1. the reaction Al(EtCp)(CH3)* → Al(CH3)* + (EtCp)* on Al/Ru-terminated RuAl(110): harmonic transition-state theory on r2SCAN+rVV10//rev-vdW-DF2 (remark: the same calculation in rev-vdW-DF2 missed its lab check on barriers; an adsorbate's ring lies on the surface, and has nearly left its metal; the slab's lower magnetic state isn't used) log10 of the forward rate constant in s⁻¹ at 200 °C 12.0, log10 of the forward rate constant in s⁻¹ at 300 °C 12.1, log10 of the forward rate constant in s⁻¹ at 400 °C 12.2
2. pristine β-Si3N4(10-10), Ru atom (bonded to 10 C, and to Si of the surface) of intact adsorbed RuCp2, coverage 0.76 per nm²: HSE06 ΔSCF on r2SCAN+rVV10 geometries (remark: its lab check passed, but had no case like this; its calibration, in a metal, may not carry over; less sure, as electrons probably drifted into a level that the hole pulls down; less sure for a transition metal in a compound) Ru 3d5/2 BE (vs. E_vac of the adsorbate-free surface, one-point calibration to experiment) 287.99 eV
3. Si-Ge bond oxidation in an aqueous medium with H2O2 as the oxidizing agent (SiGe represented by a Si(GeH3)(OH)F-GeH3 cluster), 3 further explicit waters, etchant at 1 mol/L, multistep oxidation: ωB97M-V/C-PCM//B3LYP-D4 (remark: this method missed its lab check; in ωB97M-V/SMD it lies below a neighboring minimum, so is no barrier from that side) Gibbs energy of activation for TS1 measured from the separated reactants (Si-O formation and H transfer, 25 °C) 43.0 kJ/mol
4. uncovered, distorted (100) face of TaN in its cubic phase, C atom (bonded to 3 H and S) of intact adsorbed MeSH, coverage 0.65 per nm²: PBEsol ΔSCF on r2SCAN+rVV10 geometries (remark: not checked against measurements; the thin slab distorts; the surface is metastable, as it has a lower form; the slab is probably too thin, so it may be 0.4 eV off) core-level C 1s binding-energy shift (relative to C bonded to 3 H and S in gaseous MeSH, after adding the adsorbate-free surface's work function) -2.08 eV
5. (Al + Mo)-doped rutile TiO2 (16-f.u. cell, Ti sites substituted with 2 Al and 1 Mo), lowest arrangement found, stress-free, space group Fmm2, the ideal rutile cell's axes a ≤ b: LDA (remark: not checked against measurements; functionals disagree on whether it's polar; undoped rutile TiO2 comes out much too soft; includes local shifts around the defects) mean Ti polar displacement along the a axis 0.000 Å, mean Ti polar displacement along the b axis 0.000 Å, site-averaged Ti polar displacement δ_c 0.015 Å, point-charge polarization with formal ionic charges 3.8 μC/cm²
6. V_P + F near the Al2O3/InP(001) interface with In termination, 2.0 Å into the InP from interface 1, the upper cation-terminated (001) face of InP against Al2O3: HISS (remark: one site in one model; not checked against measurements) binding energy with respect to atomic F (positive = exothermic binding), q = +2 → +2 5.65 eV, binding energy relative to an isolated F atom (positive if bound) with the Fermi level at the valence band maximum of InP 4.92 eV
7. amorphous In-Zn-O with In:Zn = 1:3, In atom (bonded to 5 O; 3.21 Å from the defect) at an O vacancy with one H 2.4 Å away (charge -1; as H on metal; the missing O was bonded to 1 In and 3 Zn; the metals nearest to the vacant site are In at 1.7 Å, Zn at 1.8 Å, Zn at 2.0 Å, Zn at 2.3 Å and In at 3.3 Å): LAK on r2SCAN geometries (remark: such values missed their lab check, which had only other elements; a learned potential made the glass; it may ionize in a larger cell; metals trap two of the electrons, and in HSE06 such forms are almost never as stable as charge +1) ¹¹⁵In nuclear quadrupole coupling constant (C_Q) 105 MHz
8. Al3Ti [I4/mmm], Rh substituting for Ti, rich limits set by the pure elements or spontaneous vacancies, ignoring other compounds: PBEsol on r2SCAN geometries (remark: not checked against measurements) solution energy of Rh under Ti-rich conditions, relative to bulk Rh -0.08 eV, solution energy of Rh under Al-rich conditions, relative to bulk Rh -1.70 eV
9. porous organosilicate glass (SiCOH) with two methyl groups to three Si (modelled as Si27C18O45H54), reaction Si-O + H2S → Si-SH + H-O of one molecule with one Si-O bond, at one 1.63 Å bond picked for a low product, with the attacked Si bonded to 3 O and 1 C, and the leaving O to 2 Si at an angle of 151° to the bond: r2SCAN+rVV10 (remark: barely checked against measurements; the glass is a bond-switching model; probably about 0.2 eV too low, to judge by coupled cluster on molecules) barrier height ΔE‡ relative to the infinitely separated molecule and glass 1.50 eV, E_a (from the molecule's lowest state next to the bond) 1.90 eV
10. amorphous Ga-Zn-O with Ga:Zn = 1:2, Zn atom (bonded to 4 O; 3.28 Å from the defect) at interstitial H (charge -1; as H on metal; nearest metals Zn at 1.7 Å, Zn at 1.8 Å, Zn at 2.7 Å, Zn at 3.0 Å and Zn at 3.3 Å): r²SCAN (remark: not checked against measurements; a learned potential made the glass; usually not the lowest form at this charge; includes a lasting rearrangement of the glass; without the cell's charged background, about 0.2 eV higher per unit of positive charge; with the core hole its sign may differ) initial-state Zn 1s core-level binding energy shift relative to the Zn average in the defect-free film -0.32 eV, initial-state Zn 1s core-level binding energy shift relative to the same atom in the defect-free structure 0.11 eV
11. an O vacancy near the interface of HfSiO4 on Si(001), 2.9 Å into the amorphous HfSiO4 from interface 2, the lower (001) face of Si against HfSiO4, at a site bonded to 3 Hf: HSE06 (remark: one site in one model) net spin moment, q = +2 0.00 μ_B, shortest distance between Hf atoms on opposite sides of the vacancy, charge state +2 3.36 Å
12. anatase TiO2 supercell of 16 formula units with 1 Ti replaced by In and 1 H added interstitially, lowest arrangement found, stress-free, space group Pm, the ideal anatase cell's axes a ≤ b, single domain at 0 K and fixed strain: r2SCAN+rVV10 with PBEsol's Born charges and ε∞ (remark: this method missed its lab check; the cell is polar, so this may be a frozen ferroelectric's response) minimum eigenvalue of the total (electronic + ionic) dielectric tensor 25.9, intermediate principal static dielectric constant 59.4, maximum principal static relative permittivity 99.3
13. near-interface Ge vacancy in SiO2/Si0.75Ge0.25(110) (Si0.75Ge0.25 pseudomorphic to Si), 8.7 Å into the Si0.75Ge0.25 from interface 1, at a site bonded to 2 Ge + 2 Si: HSE06 (remark: one site in one model; one charge is only metastable; this method missed its lab check) E(+2/+1) − E_V, with E_V of Si0.75Ge0.25 -0.32 eV, E_C − E_t (+2/+1, Si0.75Ge0.25) 1.21 eV, ε(+2/+1) − E_VBM, a-SiO2 3.51 eV, CTL (+2/+1) depth below the a-SiO2 CBM 3.96 eV, E(+1/0) − E_V, with E_V of Si0.75Ge0.25 -0.18 eV, E_C − E_t (+1/0, Si0.75Ge0.25) 1.07 eV
14. α-cristobalite SiO2(101) slab bearing 4.9 single silanols (≡Si-OH) per square nanometer of surface, band of the Si-O stretch of OH bonded to Hf and Si (mixed with the motion of the slab's own bonds; bend of OH bonded to Si; 2 modes per cell) at the reacting site after the step O-HfCl3* + N2H4 → O-HfCl2(NHNH2)* + HCl (earlier: HfCl4 binds at O-H and loses Cl as HCl), 1.6 nm² cell: r2SCAN+rVV10 (remark: the product may have lower forms; less sure, as it couples to atoms that were held) fraction of the band's vibrational character from the assigned motion 47 %
15. w-AlN, W substituting for Al, charge 0, spin 3/2, about Cs symmetry, nucleus: Al with 4 N at 1.87 to 1.90 Å, 3.18 Å from the atom with the most spin, mean of 2 alike: HSE06 (remark: the ground state is unsure; the isotropic part lacks core polarization) aluminum-27 A-tensor principal value closest to zero 11.2 MHz, ²⁷Al principal hyperfine constant A_ii (middle in magnitude) 11.6 MHz, ²⁷Al principal hyperfine constant A_ii (largest in magnitude) 14.1 MHz
16. bare monoclinic WO3(001), ordered monolayer of the thiol C11H25NS (R-SH → RS* + H*, R = 11-aminoundecyl, H* on a surface anion): rev-vdW-DF2 (remark: not checked against measurements; a small difference, which magnifies errors; at one density or more, protons moved, so the layer isn't quite the equation's product) grafting energy per additional molecule between grafting densities of 1.84 and 3.69 nm⁻² (negative = favourable) -1.9 eV
17. excess oxygen atom in a-Cu50Zr50, in one cell, at the highest saddle of the easiest endless path, with nearby atoms Zr 2.04, Zr 2.05, Zr 2.06, Cu 2.07 Å away, without zero-point energy: RPBE on rescaled r2SCAN geometries (remark: not checked against measurements; for H in metallic glasses such barriers are mostly above the measured ones; a learned potential made the glass) permeation activation energy (per atom, referenced to gas-phase triplet O2) -3.27 eV, E_a for diffusion 1.68 eV
18. clean TiN(100) surface, ordered monolayer of the thiol C11H22S (R-SH → RS* + ½ H2, R = undec-10-enyl): r2SCAN+rVV10 on rev-vdW-DF2 geometries (remark: not checked against measurements; a small difference, which magnifies errors) grafting energy per additional molecule between grafting densities of 3.20 and 3.74 nm⁻² (negative = favourable) -2.1 eV, grafting energy per additional molecule between grafting densities of 3.74 and 4.48 nm⁻² (negative = favourable) -2.0 eV
19. alpha-AlF3, K interstitial: HSE06 shortest K–F separation, defect charge +1 2.29 Å
20. interfacial diffusion of Hf along the Ti-terminated Rh(111)–TiN(111) coincidence boundary, matched at 16:13 surface cells, rotated by 13.9°, TiN strained by -0.4% and -0.4%: r²SCAN (remark: this method missed its lab check; an idealized interface) excess energy of Hf on a substitutional site over the most favorable Hf configuration there 0.00 eV
21. Ta at the coincidence interface of Mo(110) with β-Si3N4(0001), one solute atom per 1.05 nm², matched at 15:2 surface cells, rotated by 19.5°, Si3N4 strained by 3.6% and 1.5%: GGA-PBEsol (remark: the same calculation in r2SCAN missed its lab check; an idealized interface, with no sites tried inside the Si3N4; the fracture surfaces are metastable; the parted face has a broken bond, near which the guest sits; includes a transfer of charge that parted faces wouldn't have) change in Griffith work of interfacial separation per solute atom (Rice-Wang, negative if embrittling), solute on the Si3N4 fracture surface -0.45 eV
22. Al4Sb3As [P-43m], F substituting for Sb, an ordered alloy: HSE06 (remark: spin-orbit coupling matters here, and is left out) charge-state transition level (2+/0) referenced to the VBM 0.33 eV, charge-state transition level (2+/0) under the CBM 1.09 eV
23. Si-doped AlSb (F-43m, 6.25% of Sb sites substituted, 1.1×10²¹ cm⁻³), periodic array of neutral dopants, at the undoped r2SCAN+rVV10 lattice, no spin-orbit coupling: LAK on r2SCAN geometries (remark: the same calculation in HSE06 missed its lab check) calculated energy gap change due to doping, between the band edges of host character -0.041 eV
24. amorphous Ga-Zn oxide (Ga:Zn = 1:5), Zn atom (bonded to 4 O; 2.93 Å from the defect) at interstitial H (charge -1; as a hydroxyl; nearest metals Zn at 2.3 Å, Zn at 2.4 Å, Zn at 2.5 Å, Ga at 2.5 Å and Zn at 2.7 Å): r²SCAN (remark: not checked against measurements; a learned potential made the glass; metals trap two of the electrons, and in HSE06 such forms are almost never as stable as charge +1; includes a lasting rearrangement of the glass; without the cell's charged background, about 0.2 eV higher per unit of positive charge; with the core hole its sign may differ) initial-state Zn 1s core-level binding energy shift relative to the Zn average in the defect-free film 0.01 eV, initial-state Zn 1s core-level binding energy shift relative to the same atom in the defect-free structure -0.11 eV